Calculations on a 2D sheet of Pt<sub>2</sub>S<sub>2</sub>TeSe with optB88-vdW (remark: doubtful: the cell and its end members may not have kept one structure) yield an energy of mixing from PtSSe and PtSTe as such sheets of -1.978 meV/atom.